Computed values

We ran DFT-PBEsol on monoclinic BaPd2As2 [C2/m] and found that its mean distance from Pd to its 4 nearest neighbours is 2.553 Å.